Simulation summary

Ti2AlC [R-3m] | PBEsol | bulk resistivity at room temperature: 15.5 uOhm cm [experiment: Ti2AlC (P63/mmc): resistivity 23 μΩ cm (300 K)]
Ti6Mn3Al2Tl [Cmmm], on the lattice of Ti6Mn3TlIn2 | HISS+SOC | theoretical bandgap: 0.00 eV